DFT results

crystal & symmetry & functional & remark & result \\
\hline
FrCsAg2Te2 & P-3m1, trigonal & r2SCAN+SOC & - & harmonic average of the effective mass of holes over crystal directions 0.151 m_e \\
Ra4BiP3H4 & R3m, rhombohedral & r2SCAN+rVV10 & - & harmonic average of the effective mass of holes over crystal directions 0.284 m_e \\
Ca4Nb2O9 & P63/m & MN15-L & - & harmonic average of the effective mass of holes over crystal directions 2.256 m_e \\
TiAs2O6Br2 & P-3 & LDA & doubtful & harmonic average of the effective mass of holes over crystal directions 2.250 m_e \\
Ga2Al2B2Sb3P3 & C2, monoclinic & LDA & - & harmonic average of the effective mass of holes over crystal directions 0.211 m_e \\
ScSbO4 & Cmmm, orthorhombic & PBEsol & - & harmonic average of the effective mass of holes over crystal directions 1.628 m_e; modulus of rigidity (Hill average) 92.76 GPa; aggregate Young's modulus Y (VRH) 238.2 GPa; ν (Hill average) 0.284; longitudinal sound speed in the polycrystalline material 7.557 km s⁻¹ \\
LuInOSe2 & P4/nmm, tetragonal & r2SCAN+D3(BJ)-ATM & doubtful & harmonic average of the effective mass of holes over crystal directions 0.814 m_e \\
ordered Sc0.5In0.5N & R-3m, rhombohedral & optB86b-vdW & - & harmonic average of the effective mass of holes over crystal directions 0.417 m_e \\
Mg2Cd5Te7 & Imm2, orthorhombic & vdW-DF2 & - & harmonic average of the effective mass of holes over crystal directions 0.218 m_e \\
CaPb2SnTe4 & P4/mmm & mBEEF & - & harmonic average of the effective mass of holes over crystal directions 0.123 m_e \\
CaLaS2F & P4/nmm, tetragonal & r2SCAN & doubtful & harmonic average of the effective mass of holes over crystal directions 1.398 m_e \\
cubic perovskite SnHfO3 & - & MS0 & - & harmonic average of the effective mass of holes over crystal directions 0.385 m_e; structural energy difference relative to the R3m form 152.1 meV per atom \\
NaMgBO3 & P-1, triclinic & PBEsol & doubtful & harmonic average of the effective mass of holes over crystal directions 3.945 m_e \\
NaLaHf2O6 & R3, rhombohedral & HSE06 & doubtful & harmonic average of the effective mass of holes over crystal directions 3.763 m_e \\
ordered LiI0.5Br0.5 & I-42d, tetragonal & PBEsol & - & harmonic average of the effective mass of holes over crystal directions 1.298 m_e; modulus of rigidity (Hill average) 5.46 GPa; aggregate Young's modulus Y (VRH) 14.90 GPa; stiffness matrix element C11 22.16 GPa; stiffness matrix element C12 16.29 GPa; stiffness matrix element C13 16.33 GPa \\
RbKPdBr3Cl & Pm, monoclinic & vdW-DF2 & doubtful & harmonic average of the effective mass of holes over crystal directions 3.403 m_e \\